{"compound": "Mg3Cd3Zn2S8", "space_group": "C2/m", "system": "at 1.5 GPa", "method": "HSE06@PBE", "theoretical VBM–CBM gap [eV]": 1.71}
{"compound": "ZrWMo", "space_group": "Imma, No. 74", "system": "biaxially strained by -0.5% in the (001) plane", "method": "DFT (PBEsol)", "largest Mo–ligand distance in the first coordination shell [Å]": 2.671, "relative change in the (001) interplanar spacing [%]": 0.558}
{"compound": "Ta2NbMoC4", "space_group": "Cm", "method": "PET-OMAD-S (machine-learned potential)", "atomic volume [Å3/atom]": 10.8}
{"compound": "PtAu7", "space_group": "Fm-3m, No. 225", "method": "DFT (PBE)", "formation enthalpy [eV per atom]": 0.01}